[r²SCAN] Ca3RhGa3 (space group C2/m): elastic constant C44 = 33.9 GPa, elastic constant C55 = 23.2 GPa, elastic constant C66 = 30.8 GPa, elastic constant C15 = -4.0 GPa, elastic constant C25 = 4.0 GPa, elastic constant C35 = -3.7 GPa
[r2SCAN+rVV10 shifted to the HSE06 gap] CH3N4NaO2 (space group No. 14): long-wavelength refractive index = 1.63, ε_∞ = 2.67, real refractive index (589 nm) = 1.66, Δn(λ → ∞) = 0.288, birefringence (λ = 589 nm) = 0.309, Abbe's number = 40